| compound | space group | functional | remark | result |
|---|---|---|---|---|
| BaInAl3 | F222, orthorhombic | hybrid DFT (HSE06) | - | highest Gamma-point phonon wavenumber of the calculated cell 350.3 cm⁻¹ |
| Na2YScTe4 | P2/m, monoclinic | TASK | doubtful | electron effective mass m* 0.68 m_0 |
| TlSe-type InGaTe2 | - | Hartree-Fock | - | mean atomic volume 38.4 Å^3/atom |
| Ta5TiN6 | Imm2, orthorhombic | DFT (r2SCAN) | - | heat of formation -1.42 eV/atom |
| ZrTa2CN2 | I4mm, tetragonal | r2SCAN+SOC | - | density of electronic states g(E) within roughly 0.2 eV on either side of the Fermi level 0.282 states/eV per atom |
| Ga3Al2N4As | R3m, rhombohedral | DFT-PBEsol | without LO-TO splitting | highest phonon wavenumber at q = 0 (without LO–TO splitting) 786 cm⁻¹ |
| Cu2HgSiSeTe3 | Cm, monoclinic | BLYP | - | density of electronic states g(E) within roughly 0.2 eV on either side of the Fermi level 0.031 states/eV per atom |
| CaCu2In | Fm-3m, cubic | DFT-PBEsol | - | c44 22.95 GPa; Hill-averaged Poisson ratio 0.355; longitudinal acoustic velocity (polycrystalline average) 3.948 km/s |